According to r2SCAN, tetragonal Si3O4N2H2 [I-42m, no. 121] has a bulk modulus of 25 GPa.
At the r2SCAN+rVV10 level, MgAuAs [Pnma] shows a bulk modulus of 88 GPa.
At the r2SCAN+U level, tetragonal LiMoO2 [I41/amd, no. 141] shows a bulk modulus of 136 GPa.
At the r2SCAN level, monoclinic Ti3Ta2C4 [C2/m, no. 12] shows a bulk modulus of 234 GPa.
According to r2SCAN+U, tetragonal Al2VO4 [I-42d, no. 122] has a bulk modulus of 214 GPa.
At the r2SCAN+rVV10 level, tetragonal cadmium bromide [I41/amd, no. 141] (non-spin-polarized) shows a bulk modulus of 22 GPa.
At the PBEsol level, rhombohedral Mn2AlC [R-3m, no. 166] shows a bulk modulus of 159 GPa.
According to r2SCAN, Cs2CoO3 [Cmce] has a bulk modulus of 31 GPa.
According to r2SCAN, CoWN2 [Cmcm] has a bulk modulus of 204 GPa.
At the r2SCAN level, HgCd2 [I4/mmm] shows a bulk modulus of 49 GPa.
According to r2SCAN+U+rVV10, CdMn2WO6 [P-1] has a bulk modulus of 131 GPa.
According to r2SCAN+rVV10, tetragonal SrCaScO3Cl [P4/nmm, no. 129] has a bulk modulus of 91 GPa.
According to r2SCAN, tetragonal CaMgMn2Ge2 [P4mm, no. 99] has a bulk modulus of 61 GPa.
At the r2SCAN+U level, MnFe2In3O9 [Cmcm] shows a bulk modulus of 185 GPa.
At the r2SCAN level, tetragonal RuAl3 [P42/mnm, no. 136] shows a bulk modulus of 123 GPa.
According to r2SCAN, rhombohedral Y2Mn3Ga [R-3m, no. 166] has a bulk modulus of 64 GPa.